DFT results

1. monoclinic Bi6MgO8(SO4)2 (space group C2, #5): r2SCAN shifted to the HSE06 gap+SOC 589 nm refractive index along an indicatrix axis inclined at 6° to a 2.06, refractive index for 589 nm light polarised parallel to the b-axis 2.15, principal refractive index at 589 nm (axis nearly normal to the ab plane) 2.21
2. monoclinic CaIrF6·2H2O (space group P21/c, #14): r2SCAN shifted to the HSE06 gap RI (589 nm, ⊥ bc plane) 1.59, refractive index for 589 nm light polarised parallel to the b-axis 1.61, refractive index n_c at 589 nm 1.63